| crystal | system | method | remark | log10 k (k in s⁻¹) at 300 °C | log10 k (k in s⁻¹) at 400 °C | log10 k (k in s⁻¹) at 500 °C |
|---|---|---|---|---|---|---|
| otherwise unpassivated Ge(001)-(2×1) | reaction SH* → S* + H* (decomposition of an adsorbed fragment; the group's H moves to a surface Ge atom that is two bonds from its site, and its S atom bonds to a surface Ge atom that is bonded to its site) at the two atoms of one dimer (Ge-SH and Ge-H), periodic surface cell, 2.56 nm² | transition-state theory on RPBE//r2SCAN+rVV10 | r2SCAN+rVV10 missed its lab check on barriers; may be too high, as neighbouring dimers tilt alike at a saddle; this method's largest rise lies between other states | 2.3 | 3.8 | 4.8 |